First-principles data

According to SevenNet-0+D3(BJ) (machine-learned potential), WSeTe (space group P6_3mc) ((0001) biaxial strain, ε = -1.5%) has an average volume per atom of 22.1 Å³ per atom.

At the DFT (PBEsol) level, CuAu-ordered InGaSb2 (space group P-4m2) shows a wavenumber of the lowest-lying optical phonon at the Brillouin zone centre (negative if imaginary) of 41.99 cm-1.